Calculated properties

formula, system, functional, remark, net s spin on the atom (in its PAW sphere) [electrons], net p spin on the atom (in its PAW sphere) [electrons], net d spin on the atom (in its PAW sphere) [electrons]
amorphous InGaZnO4 (cooled at 270 K/ps), "Ga atom (neighbours O at 1.87, 1.90 and 1.91 Å; nearest metal Zn at 2.81 Å; 1.32 Å from the defect) with the most spin in its sphere at an O vacancy (charge +1; the missing O was bonded to 2 In and 1 Ga; nearest metals Ga at 1.3 Å, In at 2.3 Å, In at 3.0 Å, Zn at 3.1 Å and Zn at 3.6 Å)", HSE06 on r2SCAN geometries, a learned potential made the glass; it may ionize in a larger cell; this form is never the stable one in HSE06, 0.156, 0.113, 0.000